{"compound": "gas-phase dissociative electron attachment e⁻ + AlCl2(NMe2) → AlCl(NMe2)⁻ + Cl", "method": "PBE0-D3(BJ)//ωB97X-D3(BJ)", "remark": "not checked against measurements", "reaction threshold energy from thermochemistry at 0 K [eV]": 3.31}
{"compound": "the gas-phase abstraction Pt(MeCp)(CH3)3 + OH → Pt(MeCp)(CH2)(CH3)2 + H2O", "method": "ωB97X-D3(BJ)", "Hirshfeld partial charge on the Pt atom of the first product [e]": 0.49, "newly formed O–H bond distance in product 2 [Å]": 0.96, "O–H Mayer bond order in the second product (new bond)": 1.00, "charge on the oxygen centre in the second product by Hirshfeld partitioning [e]": -0.33}
{"compound": "*CHNH → *CNH + *H on Mo5Si3(110) (Si-terminated)", "method": "rev-vdW-DF2", "remark": "not checked against measurements", "reaction energy at infinite separation of the adsorbed species [eV]": 0.39}
{"compound": "bare (110) face of tungsten", "system": "reaction CF3COOH → C2OF3* + O* + H* (in which further bonds part too), surface cell area 1.13 nm²", "method": "r2SCAN+rVV10", "remark": "not checked against measurements; other bonds change too", "reaction energy from the separated reactants to the adsorbed products, with the surface annealed [eV]": -5.44}
{"compound": "gas-phase reaction La(OtBu)3 → La(OH)(OtBu)2 + Me2C=CH2", "method": "r2SCAN-D4//PBE0-D3(BJ)", "remark": "not checked against measurements", "HTS − H_reactants at 298 K, single step [kJ mol⁻¹]": 259.3}
{"compound": "exit-channel complex of the gas-phase AlH(CH3)2 + SiH2I2 → Al(CH3)2I + SiH3I ligand exchange", "system": "2S+1 = 1", "method": "r2SCAN-D4//ωB97X-D3(BJ)", "remark": "not checked against measurements", "relative enthalpy at 298 K (vs. separated reactants) [kJ mol⁻¹]": -114.5}
{"compound": "aqueous half-reaction [Fe(NH3)6]³⁺ + e⁻ ⇌ [Fe(NH3)6]²⁺", "method": "LC-ωPBE-D3(BJ)/SMD//B3LYP-D4 with no outer waters and a literature proton hydration energy", "remark": "the same calculation in ωB97M-V/SMD missed its lab check; the method's mean absolute error on like measurements is 0.44 V", "standard reduction potential vs. SHE [V]": 0.69}
{"compound": "Co(iPr-amd)2 adsorbed on Si-terminated CoSi2(111) precovered with 5.4 Cl per nm²", "system": "1.49 nm² cell, iPr-amd: N,N'-diisopropylacetamidinate", "method": "rev-vdW-DF2", "remark": "includes a transfer of charge that depends on the cell, and is probably overstated", "longest Co-C bond length in the adsorbate [Å]": 2.36, "length of the longest C-C bond within the adsorbed species [Å]": 1.53, "longest Co-N bond length in the adsorbate [Å]": 1.92, "longest C-N bond length in the adsorbate [Å]": 1.47}
{"compound": "gaseous SiCl2I", "system": "name: dichloroiodosilyl radical", "method": "binary-encounter-Bethe (BEB) theory on Hartree-Fock orbitals with an ωB97M-V threshold", "remark": "not checked against measurements", "kiz (Maxwellian, Te = 2 eV) [m³/s]": 4.8e-16, "kiz (Maxwellian, Te = 3 eV) [m³/s]": 3.6e-15, "kiz (Maxwellian, Te = 5 eV) [m³/s]": 2.2e-14, "kiz (Maxwellian, Te = 10 eV) [m³/s]": 1.1e-13}
{"compound": "Rh3Nb", "space_group": "P6_3/mmc", "system": "DFT-r2SCAN optimised crystal structure", "method": "DFT (PBEsol)", "average carrier speed at the Fermi level [×10⁵ m/s]": 5.25}
{"compound": "ordered Hf0.5Zr0.5O2", "space_group": "Pc", "system": "C–N complex (C_{O}–N_{O}), ordered alloy, lowest-energy configuration for each charge state", "method": "DD-r2SCAN", "remark": "not checked against measurements", "lowest principal value of the force dipole tensor at defect charge q = +1, Fermi level at the top of the valence band (positive when it dilates the crystal) [eV]": -6.9, "intermediate principal double-force moment of the defect (elastic dipole, positive = expansive), charge +1, Fermi level at the top of the valence band [eV]": 10.9, "P1 in the +1 charge state for EF = Ev (elastic dipole principal values ordered P1 ≥ P2 ≥ P3, positive for dilatation of the crystal) [eV]": 19.9}
{"compound": "bare (110) face of copper", "system": "reaction H2 → H* + H*, surface cell area 1.08 nm²", "method": "RPBE//r2SCAN+rVV10", "remark": "r2SCAN+rVV10 missed its lab check on barriers", "activation barrier from the adsorbed state [eV]": 0.55, "transition-state energy relative to the separated reactants [eV]": 0.74}